Simulation summary

Q: What does HSE06 on r²SCAN geometries give for cubic BN (F-43m) with Cd on 1.56% of the B sites (1.3×10²¹ cm⁻³) (periodic array of neutral dopants, at the undoped r2SCAN lattice, no spin-orbit coupling) (remark: not checked against measurements)?
A: The mag. moment/dopant is 1 Bohr magnetons, the magnetic moment of the cadmium atom is 0.14 Bohr magnetons and the magnetic moment on the atoms neighboring Cd is 0.48 Bohr magnetons.